Q: What does r2SCAN give for Co2Sb2ScV (Pmn21, #31)?
A: The electron effective mass is 1.90 m_0.

Q: What does r2SCAN+rVV10 give for Br6In2LaNa (R3, #146)?
A: The electron effective mass is 32.00 m_0.

Task: estimate the r2SCAN+rVV10 result for Ce2Cs2SSe3 (P3m1, #156).
Answer: electron effective mass 3.70 m_0

Task: estimate the r2SCAN result for Ag3BiSe6Y2 (C2/m, #12).
Answer: electron effective mass 0.42 m_0

Q: What does r2SCAN+rVV10 give for AsKSn (P63mc, #186)?
A: The electron effective mass is 0.12 m_0.

Q: What does r2SCAN give for O6Pb2Pt (Pnnm, #58)?
A: The electron effective mass is 0.59 m_0.

Task: estimate the r2SCAN+rVV10 result for Cd2K11Sb5 (P-1, #2).
Answer: electron effective mass 0.19 m_0

Q: What does r2SCAN+U give for Fe17InO24 (Imm2)?
A: The electron effective mass is 2.80 m_0.

Q: What does r2SCAN give for AgF6Sb (Ia-3, #206)?
A: The electron effective mass is 0.56 m_0.

Q: What does r2SCAN give for Ag2BF6Li (P1, #1)?
A: The electron effective mass is 0.80 m_0.

Task: estimate the r2SCAN+U+rVV10 result for Cs3KCo2Cl8 (P-3m1).
Answer: electron effective mass 26.00 m_0

Q: What does r2SCAN+rVV10 give for C5H13NO (P21/c)?
A: The electron effective mass is 2.70 m_0.